Simulation summary

- AgInGeSe4 (space group I-4): Boltzmann equation in the hybrid HSE06 relative coherence contribution to the lattice thermal conductivity at 300 K (BTE, HSE06) 2.70 %, ratio of maximum to minimum directional lattice thermal conductivity at 300 K from the Boltzmann transport equation with HSE06 1.01, smallest principal value of the HSE06 BTE lattice thermal conductivity tensor at 300 K 2.32 W/(m K), mean frequency-normalised phonon linewidth at 300 K from HSE06 Boltzmann transport 2.24 %, average lattice thermal conductivity at 300 K from the Boltzmann transport equation (HSE06) 2.33 W/(m K), HSE06 mean lattice thermal conductivity κ_lat at 300 K including boundary scattering in 20 nm grains 0.694 W/(m K)
- SrCuScS3 (space group Cmcm): Boltzmann equation in the hybrid HSE06 relative coherence contribution to the lattice thermal conductivity at 300 K (BTE, HSE06) 7.85 %, ratio of maximum to minimum directional lattice thermal conductivity at 300 K from the Boltzmann transport equation with HSE06 2.15, smallest principal value of the HSE06 BTE lattice thermal conductivity tensor at 300 K 1.80 W/(m K), mean frequency-normalised phonon linewidth at 300 K from HSE06 Boltzmann transport 2.79 %, orientation-averaged phonon thermal conductivity at 300 K calculated with the HSE06 hybrid functional 2.52 W/(m K)
- Sr₃Ga₃Ge₂TaO₁₄ (space group P321): Boltzmann equation in the hybrid HSE06 relative coherence contribution to the lattice thermal conductivity at 300 K (BTE, HSE06) 32.08 %, lattice thermal conductivity anisotropy κ_max/κ_min at 300 K (HSE06) 1.48, HSE06 lattice thermal conductivity along the least conductive direction at 300 K 1.30 W/(m K), mode-averaged phonon linewidth normalized by frequency at 300 K with the HSE06 hybrid functional 3.3 %, average lattice thermal conductivity at 300 K from the Boltzmann transport equation (HSE06) 1.51 W/(m K)
- Al5O6(BO3) (space group Cmc21): Boltzmann equation in the hybrid HSE06 relative coherence contribution to the lattice thermal conductivity at 300 K (BTE, HSE06) 7.56 %, ratio of maximum to minimum directional lattice thermal conductivity at 300 K from the Boltzmann transport equation with HSE06 1.70, smallest principal value of the HSE06 BTE lattice thermal conductivity tensor at 300 K 6.88 W/(m K), mean frequency-normalised phonon linewidth at 300 K from HSE06 Boltzmann transport 1.15 %, orientation-averaged phonon thermal conductivity at 300 K calculated with the HSE06 hybrid functional 9.4 W/(m K) [measured: thermal conductivity 4.96 W/(m K) (ceramic, 298 K, 99% dense)]
- KScSi₂O₆ (space group C2/c): Boltzmann equation in the hybrid HSE06 relative coherence contribution to the lattice thermal conductivity at 300 K (BTE, HSE06) 6.00 %, ratio of maximum to minimum directional lattice thermal conductivity at 300 K from the Boltzmann transport equation with HSE06 1.53, smallest principal value of the HSE06 BTE lattice thermal conductivity tensor at 300 K 6.04 W/(m K), mean frequency-normalised phonon linewidth at 300 K from HSE06 Boltzmann transport 1.20 %, orientation-averaged phonon thermal conductivity at 300 K calculated with the HSE06 hybrid functional 7.31 W/(m K)
- baddeleyite-type tantalum oxide nitride: Boltzmann equation in the hybrid HSE06 relative coherence contribution to the lattice thermal conductivity at 300 K (BTE, HSE06) 1.18 %, ratio of maximum to minimum directional lattice thermal conductivity at 300 K from the Boltzmann transport equation with HSE06 1.10, smallest principal value of the HSE06 BTE lattice thermal conductivity tensor at 300 K 24.09 W/(m K), mean frequency-normalised phonon linewidth at 300 K from HSE06 Boltzmann transport 0.84 %, average lattice thermal conductivity at 300 K from the Boltzmann transport equation (HSE06) 25.51 W/(m K), HSE06 mean lattice thermal conductivity κ_lat at 300 K including boundary scattering in 20 nm grains 7.88 W/(m K)
- SnW2O8 (space group P2/c): Boltzmann equation in the hybrid HSE06 relative coherence contribution to the lattice thermal conductivity at 300 K (BTE, HSE06) 3.59 %, ratio of maximum to minimum directional lattice thermal conductivity at 300 K from the Boltzmann transport equation with HSE06 1.39, HSE06 lattice thermal conductivity along the least conductive direction at 300 K 7.70 W/(m K), mean frequency-normalised phonon linewidth at 300 K from HSE06 Boltzmann transport 1.40 %, average lattice thermal conductivity at 300 K from the Boltzmann transport equation (HSE06) 8.90 W/(m K)
- chalcopyrite magnesium silicon arsenide (space group I-42d): Boltzmann equation in the hybrid HSE06 relative coherence contribution to the lattice thermal conductivity at 300 K (BTE, HSE06) 0.63 %, ratio of maximum to minimum directional lattice thermal conductivity at 300 K from the Boltzmann transport equation with HSE06 1.00, smallest principal value of the HSE06 BTE lattice thermal conductivity tensor at 300 K 19.94 W/(m K), mean frequency-normalised phonon linewidth at 300 K from HSE06 Boltzmann transport 0.53 %, orientation-averaged phonon thermal conductivity at 300 K calculated with the HSE06 hybrid functional 19.97 W/(m K)
- Ca₂BN (space group C2/m): Boltzmann equation in the hybrid HSE06+D3 relative coherence contribution to the lattice thermal conductivity at 300 K (BTE, HSE06) 0.95 %, mean frequency-normalised phonon linewidth at 300 K from HSE06 Boltzmann transport 1.14 %
- M-YTaO4 (space group C2/c): Boltzmann equation in the hybrid HSE06 relative coherence contribution to the lattice thermal conductivity at 300 K (BTE, HSE06) 7.00 %, lattice thermal conductivity anisotropy κ_max/κ_min at 300 K (HSE06) 1.54, HSE06 lattice thermal conductivity along the least conductive direction at 300 K 4.19 W/(m K), mode-averaged phonon linewidth normalized by frequency at 300 K with the HSE06 hybrid functional 2.2 %, average lattice thermal conductivity at 300 K from the Boltzmann transport equation (HSE06) 5.56 W/(m K)
- ilmenite-type magnesium metagermanate: Boltzmann equation in the hybrid HSE06 relative coherence contribution to the lattice thermal conductivity at 300 K (BTE, HSE06) 2.35 %, ratio of maximum to minimum directional lattice thermal conductivity at 300 K from the Boltzmann transport equation with HSE06 1.29, smallest principal value of the HSE06 BTE lattice thermal conductivity tensor at 300 K 13.68 W/(m K), mode-averaged phonon linewidth normalized by frequency at 300 K with the HSE06 hybrid functional 1.2 %, orientation-averaged phonon thermal conductivity at 300 K calculated with the HSE06 hybrid functional 16.29 W/(m K)
- chalcopyrite cadmium silicon diarsenide: Boltzmann equation in the hybrid HSE06 relative coherence contribution to the lattice thermal conductivity at 300 K (BTE, HSE06) 1.35 %, lattice thermal conductivity anisotropy κ_max/κ_min at 300 K (HSE06) 1.11, HSE06 lattice thermal conductivity along the least conductive direction at 300 K 7.87 W/(m K), mode-averaged phonon linewidth normalized by frequency at 300 K with the HSE06 hybrid functional 0.9 %, average lattice thermal conductivity at 300 K from the Boltzmann transport equation (HSE06) 8.47 W/(m K)
- AgZn₂InTe₄ (silver zinc indium telluride) (space group I-42m): Boltzmann equation in the hybrid HSE06 relative coherence contribution to the lattice thermal conductivity at 300 K (BTE, HSE06) 1.90 %, ratio of maximum to minimum directional lattice thermal conductivity at 300 K from the Boltzmann transport equation with HSE06 1.02, smallest principal value of the HSE06 BTE lattice thermal conductivity tensor at 300 K 4.23 W/(m K), mode-averaged phonon linewidth normalized by frequency at 300 K with the HSE06 hybrid functional 1.5 %, average lattice thermal conductivity at 300 K from the Boltzmann transport equation (HSE06) 4.28 W/(m K)
- MnSiO3 (space group C2/c): Boltzmann equation in the hybrid HSE06 relative coherence contribution to the lattice thermal conductivity at 300 K (BTE, HSE06) 21.29 %, mode-averaged phonon linewidth normalized by frequency at 300 K with the HSE06 hybrid functional 3.5 %
- Ga₂SnTe (gallium tin telluride) (space group I-42d): Boltzmann equation in the hybrid HSE06 relative coherence contribution to the lattice thermal conductivity at 300 K (BTE, HSE06) 1.56 %, ratio of maximum to minimum directional lattice thermal conductivity at 300 K from the Boltzmann transport equation with HSE06 1.13, smallest principal value of the HSE06 BTE lattice thermal conductivity tensor at 300 K 7.68 W/(m K), mean frequency-normalised phonon linewidth at 300 K from HSE06 Boltzmann transport 1.22 %, orientation-averaged phonon thermal conductivity at 300 K calculated with the HSE06 hybrid functional 8.4 W/(m K)
- CuAs₂O₆ (space group C2/m): Boltzmann equation in the hybrid HSE06 relative coherence contribution to the lattice thermal conductivity at 300 K (BTE, HSE06) 2.00 %, mode-averaged phonon linewidth normalized by frequency at 300 K with the HSE06 hybrid functional 1.1 %
- HfSbTe (space group Immm): Boltzmann equation in the hybrid HSE06 relative coherence contribution to the lattice thermal conductivity at 300 K (BTE, HSE06) 0.92 %, mean frequency-normalised phonon linewidth at 300 K from HSE06 Boltzmann transport 0.37 %
- Sn2Te3 (space group R-3m): Boltzmann equation in the hybrid HSE06+D3 (remark: relaxed again to a volume 8% smaller than its try's) relative coherence contribution to the lattice thermal conductivity at 300 K (BTE, HSE06) 5.00 %, mean frequency-normalised phonon linewidth at 300 K from HSE06 Boltzmann transport 1.80 %
- W2O4(PO4) (space group P212121): Boltzmann equation in the hybrid HSE06 relative coherence contribution to the lattice thermal conductivity at 300 K (BTE, HSE06) 18.70 %, mean frequency-normalised phonon linewidth at 300 K from HSE06 Boltzmann transport 1.87 %
- orthorhombic La₂TiO₅: Boltzmann equation in the hybrid HSE06 relative coherence contribution to the lattice thermal conductivity at 300 K (BTE, HSE06) 18.29 %, mean frequency-normalised phonon linewidth at 300 K from HSE06 Boltzmann transport 4.04 %
- sulvanite-type copper tantalum telluride: Boltzmann equation in the hybrid HSE06 relative coherence contribution to the lattice thermal conductivity at 300 K (BTE, HSE06) 1.11 %, ratio of maximum to minimum directional lattice thermal conductivity at 300 K from the Boltzmann transport equation with HSE06 1.00, smallest principal value of the HSE06 BTE lattice thermal conductivity tensor at 300 K 4.01 W/(m K), mean frequency-normalised phonon linewidth at 300 K from HSE06 Boltzmann transport 1.42 %, orientation-averaged phonon thermal conductivity at 300 K calculated with the HSE06 hybrid functional 4.01 W/(m K)
- Y₂O₂Se (yttrium oxyselenide) (space group P-3m1): Boltzmann equation in the hybrid HSE06 relative coherence contribution to the lattice thermal conductivity at 300 K (BTE, HSE06) 0.95 %, ratio of maximum to minimum directional lattice thermal conductivity at 300 K from the Boltzmann transport equation with HSE06 1.15, smallest principal value of the HSE06 BTE lattice thermal conductivity tensor at 300 K 12.86 W/(m K), mean frequency-normalised phonon linewidth at 300 K from HSE06 Boltzmann transport 1.22 %, orientation-averaged phonon thermal conductivity at 300 K calculated with the HSE06 hybrid functional 14.12 W/(m K)
- ordered Mg₀.₅Zn₀.₅S (space group P-4m2): Boltzmann equation in the hybrid HSE06 relative coherence contribution to the lattice thermal conductivity at 300 K (BTE, HSE06) 0.52 %, ratio of maximum to minimum directional lattice thermal conductivity at 300 K from the Boltzmann transport equation with HSE06 1.25, HSE06 lattice thermal conductivity along the least conductive direction at 300 K 15.0 W/(m K), mean frequency-normalised phonon linewidth at 300 K from HSE06 Boltzmann transport 0.94 %, average lattice thermal conductivity at 300 K from the Boltzmann transport equation (HSE06) 17.50 W/(m K)
- YIn(PO₄)₂ (space group I-4m2): Boltzmann equation in the hybrid HSE06 relative coherence contribution to the lattice thermal conductivity at 300 K (BTE, HSE06) 5.33 %, ratio of maximum to minimum directional lattice thermal conductivity at 300 K from the Boltzmann transport equation with HSE06 1.37, smallest principal value of the HSE06 BTE lattice thermal conductivity tensor at 300 K 5.16 W/(m K), mean frequency-normalised phonon linewidth at 300 K from HSE06 Boltzmann transport 1.64 %, orientation-averaged phonon thermal conductivity at 300 K calculated with the HSE06 hybrid functional 5.8 W/(m K)